At the rev-vdW-DF2 level, Rh(CH2CHCH2)3 adsorbed on Rh(111) precovered with 12.7 H per nm² (1.57 nm² cell) shows a shortest C-Rh distance (adsorbate C, surface Rh) of 2.21 Å, a longest Rh–C bond in the adsorbed species of 2.48 Å and a longest carbon-carbon bond length in the adsorbate of 1.45 Å.